otherwise H-covered Si(110), gain peak (mostly the antisymmetric stretch of H bonded to two Si) in the infrared difference spectrum (after less before, reacting groups only, field normal to the surface, 20 cm-1 line width) of the step SiH2CH3* → SiH* + CH4(g) (at two bonded surface atoms (Si-SiH2CH3 and Si-H)), 1.3 nm² cell by r2SCAN+rVV10 (remark: the product may have lower forms) => harmonic wavenumber 1567 cm-1
monoclinic HfO2 (P21/c), tantalum–hydrogen complex (Ta_Hf–H_i), charge 0, C1 symmetry, local vibrational mode: the 2nd highest of 3 by HSE06 at r2SCAN's lattice => harmonic wavenumber 1285 cm-1
hydroxylated α-Al2O3(0001) slab bearing 15.3 bridging OH per square nanometer of surface, band of the Mo-F stretch of F bonded to Mo (mixed with the bend of OH bonded to two Al; the lower in wavenumber of 2 such; one mode per cell) at the reacting site before the step O-H* + O-MoF5* → (O)2MoF4* + HF (earlier: MoF6 binds at O-H and loses F as HF), in-plane cell area of 1.4 nm² by rev-vdW-DF2 (remark: such values missed their lab check in r2SCAN+rVV10; less sure, as it couples to atoms that were held) => harmonic wavenumber 557 cm-1
alpha-cristobalite SiO2 (101) surface carrying 4.9 × 10¹⁴ single silanols/cm², band of the O-H stretch of OH bonded to Si (the higher in wavenumber of 2 such; one mode per cell) at the reacting site after the step O-H* + SiH2I2 → O-SiH2I* + HI, in-plane cell area of 1.6 nm² by PBEsol (remark: such values missed their lab check in r2SCAN+rVV10; the product may have lower forms) => harmonic wavenumber 3735 cm-1
(0001) surface of β-Si3N4 bearing 6.0 NH2 and 6.0 NH per square nanometer, band of the symmetric N-H stretch of weakly hydrogen-bonded NH2 bonded to Si (one mode per cell) at the reacting site after the step N-H* + SiMe2(NMe2)2 → N-SiMe2(NMe2)* + HNMe2, in-plane cell area of 1.5 nm² by PBEsol (remark: such values missed their lab check in r2SCAN+rVV10; the product may have lower forms) => harmonic wavenumber 3354 cm-1
InGaZnO4 (P2/m), vacancy of O next to interstitial H, Ga and Zn ordered in rows, charge +1, Cs symmetry, local vibrational mode: the 3rd highest of 3 by PBEsol at r2SCAN's lattice => harmonic wavenumber (84-site cell, one k-point) 853 cm-1
Ge(100)-(2×1), with one Cl on each dimer atom, band of the Ge-Cl stretch of Cl bonded to Ge (mixed with the motion of the slab's own bonds; 8 modes per cell), 1.3 nm² cell by PBEsol => harmonic wavenumber (intensity-weighted mean) 407 cm-1
AlN(10-10) slab with a single H adsorbed on every top-layer N and a single NH2 on every top-layer Al, band of the antisymmetric N-C stretch of CH3 bonded to N (mixed with the skeletal bend at Hf bonded to five N; 2 modes per cell) at the reacting site after the step N-H* + Hf(NMe2)4 → N-Hf(NMe2)3* + HNMe2, in-plane cell area of 0.9 nm² by r2SCAN+rVV10 (remark: noisy force constants; the product may have lower forms) => harmonic wavenumber (intensity-weighted mean) 1171 cm-1, harmonic wavenumber with D in place of H 1170 cm-1
H/4H-SiC(000-1) with bilayer steps, band of the antisymmetric deformation of SiH3 bonded to Si (2 modes per cell) at the reacting site after the step SiH2(g) + H* → SiH3* (at a surface Si atom at a step's edge; with very narrow terraces), in-plane cell area of 2.6 nm² by r2SCAN+rVV10 (remark: the product may have lower forms) => harmonic wavenumber (intensity-weighted mean) 948 cm-1, harmonic wavenumber with D in place of H 679 cm-1
gaseous LuCl3⁻, doublet, anion of: lutetium trichloride by ωB97X-D3(BJ) => harmonic wavenumber (mode 1 of 6 in ascending order) 66 cm-1, harmonic wavenumber (mode 2 of 6 in ascending order) 70 cm-1, harmonic wavenumber (mode 3 of 6 in ascending order) 76 cm-1, harmonic wavenumber (mode 4 of 6 in ascending order) 299 cm-1, harmonic wavenumber (mode 5 of 6 in ascending order) 304 cm-1, harmonic wavenumber (mode 6 of 6 in ascending order) 305 cm-1
hydroxylated bixbyite In2O3(111), with 3.4 bridging OH per nm², band of the O-H stretch of OH bonded to two In (3 modes per cell), 1.8 nm² cell by rev-vdW-DF2 (remark: such values missed their lab check in r2SCAN+rVV10) => harmonic wavenumber (intensity-weighted mean) 3668 cm-1
HfZrO4 (Pc), vacancy of Zr next to interstitial H, polar orthorhombic phase, Hf and Zr in alternate (001) planes, charge -1, C1 symmetry, local vibrational mode: the 2nd highest of 3, a bend or wag of H across its bond to O by RPBE at r2SCAN's lattice => harmonic wavenumber 1022 cm-1